Calculated properties

formula & space group & system & theory & remark & result \\
\hline
reaction Ti(N(CH3)2)3(Cp)* → Ti(CH3NCH2)(N(CH3)2)2(Cp)* + H* on Si-terminated C54-TiSi2(111) precovered with 17.6 Ti per nm² & - & in-plane cell area 1.82 nm² & optB88-vdW//rev-vdW-DF2 & the same calculation in rev-vdW-DF2 missed its lab check on clean surfaces' barriers; the program warned about an electronic state; it binds differently on the clean surface & energy of the transition state less that on the clean surface, both relative to the gas -2.94 eV \\
single Ta atom adsorbed on W(110) at a biaxial strain of −1.5% & - & - & RPBE & not checked against measurements & hopping diffusion barrier in the easiest direction 0.699 eV \\
cadmium-doped ZnS, hexagonal BN-like polymorph with planarity enforced, 16.7% cation-site doping & - & zero stress, one Zn40Cd8S48 special quasirandom structure (SQS) & LDA & the same calculation in HSE06 missed its lab check & computed band gap (counting any defect levels) 1.17 eV \\
h-BN & P63/mmc & Mg on B's site next to a vacancy of N, at the measured lattice, charge -1, spin 1/2, about Cs symmetry, nucleus: N with 3 B at 1.43 to 1.46 Å, 1.46 Å from the atom with the most spin, mean of 2 alike & DD-PBE0 on HSE06 geometries & - & isotropic ¹⁴N hyperfine coupling a -2.27 MHz; axial ¹⁴N hyperfine coupling b (A∥ = a + 2b) 0.44 MHz; quadrupole coupling eQVzz/h of ¹⁴N -0.41 MHz; net spin on the atom (in its Voronoi cell) 0.010 electrons \\
gas-phase ligand exchange Al(CH3CH(CH3)O)(CH3)2 + GeH4 → AlH(CH3CH(CH3)O)(CH3) + GeH3CH3 & - & - & CCSD(T)//ωB97X-D3(BJ) & not checked against measurements & reaction enthalpy at 298 K 14.6 kJ/mol \\
reduced-density amorphous InGaZnO4 (ρ = 4.75 g cm⁻³) & - & O atom (bonded to 1 In and 2 Ga; 3.70 Å from the defect) at an O vacancy (charge +2; the missing O was bonded to 2 In and 1 Ga; nearest metals Ga at 2.1 Å, In at 2.3 Å, In at 3.2 Å, In at 3.2 Å and Zn at 4.0 Å) & LAK on r2SCAN geometries & such values missed their lab check; a learned potential made the glass; includes a lasting rearrangement of the glass & quadrupole coupling C_Q of ¹⁷O 3.00 MHz \\
α-cristobalite SiO2(101) with 4.9 F per nm² & - & ligand transfer F* + SiHCl(CH3)2 → H* + SiFCl(CH3)2, which hands H to a top Si atom (originally bonded to 3 O and 1 F), 1.63 nm² cell & rev-vdW-DF2//r2SCAN+rVV10 & not checked against measurements & adsorption energy before reaction (negative if bound) -0.33 eV; reaction energy (from the separated reactants to the separated products) -0.06 eV; reaction energy (from the separated reactants to the adsorbed products, before desorption) -0.42 eV; desorption energy of the gaseous product 0.36 eV \\
oxygen vacancy (V_O) close to the interface between amorphous SiO2 and amorphous InGaZnO4 (model 2) & - & 0.5 Å into the amorphous InGaZnO4 from interface 2, total charge 0, reaction: the O vacancy + H2 → 2 H on its cations & r2SCAN + harmonic transition-state theory & one path at one site in one model; only H's modes are counted; no tunnelling; not checked against measurements & kinetic isotope effect on the forward rate, hydrogen over deuterium (at 125 °C) 2.6; kinetic isotope effect on the forward rate, hydrogen over deuterium (at 400 °C) 2.3; kinetic isotope effect on the reverse rate, hydrogen over deuterium (at 125 °C) 2.0; kinetic isotope effect on the reverse rate, hydrogen over deuterium (at 400 °C) 1.7 \\